Computed values

r2SCAN run on amorphous GaZnO_x (Ga/Zn = 1/1), O atom (neighbours Ga at 1.87 Å (which has 4 O), Ga at 1.90 Å (5 O), Zn at 1.96 Å (4 O)), no defects, quench #2 (remark: not checked against measurements; a learned potential made the glass) finished: initial-state contribution to the O 1s binding energy shift from the average over O atoms in the defect-free film = -0.48 eV
r2SCAN run on amorphous Ga2O3, O atom (bonded to 3 Ga; 2.62 Å from the defect) at an O vacancy holding two H (charge 0; as two H on metals; the missing O was bonded to 3 Ga; nearest metals Ga at 1.8 Å, Ga at 1.8 Å, Ga at 2.5 Å, Ga at 3.1 Å and Ga at 3.5 Å) (remark: not checked against measurements; a learned potential made the glass; with the core hole its sign may differ) finished: initial-state contribution to the O 1s binding energy shift from the average over O atoms in the defect-free film = -0.13 eV, O 1s binding energy shift in the initial-state approximation, relative to the same atom without the defect = 0.00 eV